Calculated properties

With transition-state theory on rev-vdW-DF2//r2SCAN+rVV10, we obtain for the reaction O-H* + Mo(cht)(CO)3 → O-Mo(CO)3(cht·H)* (Mo(cht)(CO)3 = tricarbonyl(cycloheptatriene)molybdenum) at a full inhibitor layer of butylphosphonic acid (bound by BuPO3H2 + OH* → PC4H10O3* + H2O; 3.4 per nm²) on amorphous SiO2 with 4.1×10¹⁴ OH/cm² (A = 1.45 nm², P = 10 Pa) (remark: not checked against measurements; an unconfirmed saddle; one patch of a glass that a learned potential made; the product can fall back, so it assumes a further step that takes 1 s; the slab has a lower form; with estimated vibrations) a log10 of the net rate per site in s⁻¹, ignoring competing reactions (150 °C) of -32.6, a log10 of the net rate per site in s⁻¹, ignoring competing reactions (250 °C) of -29.1 and a log10 of the net rate per site in s⁻¹, ignoring competing reactions (350 °C) of -26.7.